Simulation summary

- monoclinic ZrMoO₄ (P2₁), +1.5% uniaxial strain along [001]: GGA-PBEsol lattice constant a 5.029 Å, lattice constant b 5.033 Å, lattice constant c 5.305 Å, density 6.351 g/cm³, mean distance to the nearest neighbour 2.042 Å, shortest distance from Mo to its first shell of neighbours 1.980 Å
- tetragonal MoGeSi (I4mm): GGA-PBEsol lattice constant a 3.245 Å, lattice constant c 8.010 Å, density 7.742 g/cm³, mean distance to the nearest neighbour 2.618 Å, shortest distance from Mo to its first shell of neighbours 2.622 Å, longest distance from Mo to its first shell of neighbours 2.737 Å
- hexagonal LiBaP (P6̄2m): GGA-PBEsol lattice constant a 7.553 Å, lattice constant c 4.522 Å, density 3.908 g/cm³, mean distance to the nearest neighbour 2.990 Å, shortest distance from Li to its first shell of neighbours 2.879 Å, longest distance from Li to its first shell of neighbours 3.556 Å
- pyrochlore lead pyrotantalate, at 3 GPa: GGA-PBE lattice constant a 10.74 Å, density 9.515 g/cm³, mean distance to the nearest neighbour 2.094 Å, shortest distance from O to its first shell of neighbours 2.008 Å, longest distance from O to its first shell of neighbours 2.326 Å, change in volume -1.831 %